Simulation summary

TiRh2Zn [P4/mmm] / r²SCAN / free-carrier plasma energy without interband screening: 2.57 eV / smallest principal Drude plasma energy ħω_p: 2.36 eV / lowest plasmon frequency: 13.78 eV / solar-weighted absorptance of an optically thick sample: 42 % / daylight transmission at 10 nm thickness: 13 % / hyperbolic spectral bandwidth Δ(ħω): 0.00 eV